trigonal Cd6S3SeTe2 [P3m1, No. 156], neutral sulfur vacancy (V_{S}) (site 3 of 3), supercell of 36 atoms / GGA-PBE / mean outward displacement of first-shell atoms from the defect site: 0.050 Å / maximum change in position of a host atom: 0.801 Å
trigonal LiGaSSe [P3m1, No. 156], neutral lithium vacancy (V_{Li}), supercell of 36 atoms / GGA-PBE / mean outward displacement of first-shell atoms from the defect site: -0.011 Å / maximum change in position of a host atom: 0.217 Å
MgZnTe2 [Pmn21], neutral Zn-on-Te antisite (next to 3 Mg and 1 Zn), 32-atom cell / GGA-PBE / mean outward displacement of first-shell atoms from the defect site: 0.191 Å / maximum change in position of a host atom: 1.212 Å
monoclinic Si2CGe [Cm, No. 8], neutral silicon antisite on the carbon site (Si_{C}) (site 3 of 3), supercell of 36 atoms / LDA / mean outward displacement of first-shell atoms from the defect site: 0.288 Å / maximum change in position of a host atom: 0.349 Å
MgZnO2 [P-4m2], neutral Zn-on-Mg antisite, 32-atom cell / GGA-PBEsol / mean outward displacement of first-shell atoms from the defect site: 0.005 Å / maximum change in position of a host atom: 0.018 Å
HfTi2VO8 [Cmmm], neutral O vacancy (next to 1 Hf, 1 Ti and 1 V), 24-atom cell / LDA / mean outward displacement of first-shell atoms from the defect site: 0.286 Å / maximum change in position of a host atom: 0.349 Å
MgCd2ZnO4 [Pm], neutral Cd vacancy (site 2 of 2), 32-atom cell / GGA-PBEsol / mean outward displacement of first-shell atoms from the defect site: 0.201 Å / maximum change in position of a host atom: 0.570 Å
monoclinic ordered In0.5Ga0.5AlO3 [Cm, No. 8], neutral oxygen vacancy (V_{O}) (site 3 of 6), supercell of 30 atoms / GGA-PBE / mean outward displacement of first-shell atoms from the defect site: 0.071 Å / maximum change in position of a host atom: 0.845 Å
trigonal LaYPd5Zn5 [P3m1, No. 156], neutral palladium vacancy (V_{Pd}) (next to 6 Pd and 2 Zn), supercell of 36 atoms / GGA-PBEsol / mean outward displacement of first-shell atoms from the defect site: -0.129 Å / maximum change in position of a host atom: 0.248 Å
trigonal Hf2TiC3 [P-3m1, No. 164], neutral titanium vacancy (V_{Ti}), supercell of 24 atoms / GGA-PBE / mean outward displacement of first-shell atoms from the defect site: 0.087 Å / maximum change in position of a host atom: 0.088 Å
Al2B3N5 [Cm], neutral N vacancy (site 1 of 5), 30-atom cell / GGA-PBEsol / mean outward displacement of first-shell atoms from the defect site: 0.160 Å / maximum change in position of a host atom: 0.364 Å
trigonal Ge5Si [P3m1, No. 156], neutral silicon vacancy (V_{Si}), supercell of 24 atoms / GGA-PBEsol / mean outward displacement of first-shell atoms from the defect site: -0.507 Å / maximum change in position of a host atom: 1.633 Å
trigonal ordered In0.375Al0.625N [P3m1, No. 156], neutral nitrogen vacancy (V_{N}) (site 2 of 8), supercell of 48 atoms / GGA-PBEsol / mean outward displacement of first-shell atoms from the defect site: -0.116 Å / maximum change in position of a host atom: 0.173 Å
tetragonal VMoCo2Si2 [P-4m2, No. 115], neutral cobalt antisite on the vanadium site (Co_{V}), supercell of 24 atoms / GGA-PBE / mean outward displacement of first-shell atoms from the defect site: 0.096 Å / maximum change in position of a host atom: 0.096 Å
monoclinic GaAl5P2Sb4 [Cm, No. 8], neutral antimony vacancy (V_{Sb}) (site 2 of 4), supercell of 36 atoms / GGA-PBEsol / mean outward displacement of first-shell atoms from the defect site: -0.441 Å / maximum change in position of a host atom: 0.897 Å
trigonal BeMg2S2Se [P3m1, No. 156], neutral beryllium vacancy (V_{Be}), supercell of 24 atoms / r²SCAN / mean outward displacement of first-shell atoms from the defect site: 0.261 Å / maximum change in position of a host atom: 0.399 Å
Y2Sc2InN5 [R-3m], neutral Sc vacancy, 30-atom cell / r²SCAN / mean outward displacement of first-shell atoms from the defect site: 0.177 Å / maximum change in position of a host atom: 0.187 Å
Zn4S2SeTe [Pm], neutral Zn-on-Te antisite, 32-atom cell / GGA-PBE / mean outward displacement of first-shell atoms from the defect site: -0.113 Å / maximum change in position of a host atom: 0.707 Å
Si7CGe6 [R3m], neutral Si vacancy (site 3 of 7), 42-atom cell / GGA-PBEsol / mean outward displacement of first-shell atoms from the defect site: 0.452 Å / maximum change in position of a host atom: 0.753 Å
tetragonal LaSc2S4I [P4/mmm, No. 123], neutral scandium vacancy (V_{Sc}), supercell of 32 atoms / r²SCAN / mean outward displacement of first-shell atoms from the defect site: 0.122 Å / maximum change in position of a host atom: 0.134 Å
Al3P2As [P3m1], neutral Al vacancy (next to 4 P), 24-atom cell / r²SCAN / mean outward displacement of first-shell atoms from the defect site: 0.068 Å / maximum change in position of a host atom: 0.084 Å
M-yttrium orthoniobate, neutral yttrium antisite on the niobium site (Y_{Nb}), supercell of 24 atoms / r²SCAN / mean outward displacement of first-shell atoms from the defect site: 0.284 Å / maximum change in position of a host atom: 0.353 Å
monoclinic ordered Al0.6Ga0.4P0.6As0.4 [Cm, No. 8], neutral aluminum vacancy (V_{Al}) (next to 4 As), supercell of 30 atoms / GGA-PBEsol / mean outward displacement of first-shell atoms from the defect site: -0.313 Å / maximum change in position of a host atom: 0.319 Å
orthorhombic ordered NbAs0.5P0.5 [Imm2, No. 44], neutral niobium vacancy (V_{Nb}) (next to 2 As and 4 P), biaxial ε∥ = -0.75% on (001) ≡ {001}_tet, 36 atoms/cell / GGA-PBEsol / mean outward displacement of first-shell atoms from the defect site: -0.036 Å / maximum change in position of a host atom: 0.113 Å